DFT results

formula & symmetry & case & theory & remark & result \\
\hline
Cu$_{2}$O & Pn-3m, no. 224 & $\mathrm{Cl_{O}}$, charge +1, atom: O with 4 Cu at 1.83 to 1.84 Å, 3.6 Å from the defect & HSE06 ΔSCF on r2SCAN geometries & such values missed their lab check & core-level O 1s binding-energy shift (relative to the perfect crystal) 0.60 eV \\
wurtzite ZnO & P6$_{3}$mc, no. 186 & $\mathrm{Cu_{Zn}}$-$\mathrm{In_{Zn}}$, charge 0, atom: O with 3 Zn at 1.99 to 2.03 Å and 1 In at 2.07 Å, 2.1 Å from the defect & PBEsol ΔSCF on r2SCAN geometries & such values missed their lab check & core-level O 1s binding-energy shift (relative to the perfect crystal) 0.25 eV \\
a-InGaZnO (In:Ga:Zn = 1:1:2) & - & O atom (neighbours Ga at 1.83 Å (which has 4 O), Zn at 1.89 Å (4 O), Zn at 1.95 Å (4 O)), pristine, quenched model 1 & HSE06 ΔSCF on r2SCAN geometries & not checked against measurements; a learned potential made the glass & core-level O 1s binding-energy shift (relative to its element's mean in the defect-free film) -0.16 eV \\
a-InGaZnO (In:Ga:Zn = 1:3:2) & - & O atom (neighbours Ga at 1.92 Å (which has 4 O), Ga at 1.97 Å (4 O), In at 2.18 Å (5 O); 2.51 Å from the defect) at an O vacancy (charge +2; the missing O was bonded to 1 In and 2 Ga; nearest metals Ga at 2.3 Å, In at 2.3 Å, Ga at 2.8 Å, Ga at 3.2 Å and Ga at 3.2 Å) & HSE06 ΔSCF on r2SCAN geometries & not checked against measurements; a learned potential made the glass; without the cell's charged background, about 0.2 eV higher per unit of positive charge & core-level O 1s binding-energy shift (relative to its element's mean in the defect-free film) 0.64 eV \\
low-density a-InGaZnO$_{4}$ (ρ = 5.53 g/cm³) & - & O atom (neighbours Ga at 1.85 Å (which has 4 O), Zn at 2.00 Å (4 O), In at 2.06 Å (4 O); 2.88 Å from the defect) at interstitial H (charge -1; as H on metal; nearest metals Zn at 1.7 Å, In at 1.9 Å, Ga at 3.1 Å, Ga at 3.4 Å and Zn at 3.4 Å) & LAK ΔSCF on r2SCAN geometries & not checked against measurements; a learned potential made the glass; usually not the lowest form at this charge; without the cell's charged background, about 0.2 eV higher per unit of positive charge & core-level O 1s binding-energy shift (relative to its element's mean in the defect-free film) -0.49 eV \\
rutile (TiO$_{2}$) & - & $\mathrm{Zn_{Ti}}$, charge 0, atom: O with 1 O at 1.48 Å and 2 Ti at 1.98 to 2.13 Å, 2.9 Å from the defect & PBEsol ΔSCF on r2SCAN geometries & such values missed their lab check & core-level O 1s binding-energy shift (relative to the perfect crystal) 2.19 eV \\
amorphous Al$_{2}$O$_{3}$ film on amorphous InGaZnO$_{4}$ & - & O atom (bonded to 2 Al at 1.76 to 1.82 Å and 1 Ga at 1.96 Å; 0.9 Å into the amorphous Al2O3 from the interface) in a stack & r2SCAN ΔSCF on HSE06 geometries & atoms' shifts narrowly missed their lab check; one small model of the interface; the band offset between the layers probably has the wrong sign & core-level O 1s binding-energy shift (relative to the mean line inside the amorphous InGaZnO4) -0.03 eV \\
clean NiSi(010) (Pnma setting, b the shortest axis) & - & O atom (bonded to 2 Si of the surface) of adsorbed atomic O, coverage 0.89 × 10¹⁴ cm⁻² & RPBE ΔSCF on r2SCAN+rVV10 geometries & not checked against measurements; the thin slab distorts; the surface is metastable, as it has a lower form; a bond of the surface opens & core-level O 1s binding-energy shift (relative to O bonded to 2 H in gaseous H2O, after adding the adsorbate-free surface's work function) -4.97 eV \\
amorphous Al$_{2}$O$_{3}$ film with W(110) top and bottom electrodes and 6.2 × 10¹⁴ cm⁻² of extra oxygen & - & O atom (bonded to 3 W at 2.04 to 2.20 Å; 1.3 Å outside the electrode's outer plane) in a stack & PBEsol ΔSCF on r2SCAN geometries & atoms' shifts narrowly missed their lab check; one small model of the interface; the stack has a lower, rebuilt form; the shift's zero is unsure by a few tenths of an eV & core-level O 1s binding-energy shift (relative to the mean line 3 to 5.5 Å from the metal in the amorphous Al2O3) -1.09 eV; initial-state part of the O 1s shift (relative to the mean line 3 to 5.5 Å from the metal in the amorphous Al2O3) 0.73 eV; final-state (screening) part of the O 1s shift (relative to the mean line 3 to 5.5 Å from the metal in the amorphous Al2O3) -1.82 eV \\
sapphire (Al$_{2}$O$_{3}$) & - & $\mathrm{Co_{Al}}$, charge 0, atom: O with 3 Al at 1.85 to 1.96 Å and 1 Co at 1.92 Å, 1.9 Å from the defect & r2SCAN ΔSCF & such values missed their lab check & core-level O 1s binding-energy shift (relative to the perfect crystal) -0.29 eV; initial-state part of the O 1s shift (relative to the perfect crystal) 0.15 eV; final-state (screening) part of the O 1s shift (relative to the perfect crystal) -0.44 eV \\
α-cristobalite SiO2(101) with 4.9 single silanols per nm² & - & O atom (in C3H8ClOSi; bonded to H and Si; accepting an H bond from O, donating an H bond to O) of the adsorbed product of the step O-Si(nPr)Cl2* + H2O → O-Si(nPr)Cl(OH)* + HCl (earlier: Si(nPr)Cl3 binds at O-H and loses Cl as HCl), coverage 0.61 per nm² & r2SCAN ΔSCF on r2SCAN+rVV10 geometries & not checked against measurements; the product may have lower forms & core-level O 1s binding-energy shift (relative to O bonded to 2 H in gaseous H2O) -1.64 eV; initial-state part of the O 1s shift (relative to O bonded to 2 H in gaseous H2O) 0.59 eV; final-state (screening) part of the O 1s shift (relative to O bonded to 2 H in gaseous H2O) -2.23 eV \\
a-InGaZnO (In:Ga:Zn = 2:1:1) & - & O atom (neighbours Ga at 1.86 Å (which has 4 O), Ga at 1.87 Å (4 O), In at 2.12 Å (6 O)), pristine, quenched model 2 & r2SCAN ΔSCF & not checked against measurements; a learned potential made the glass & core-level O 1s binding-energy shift (relative to its element's mean in the defect-free film) 0.39 eV \\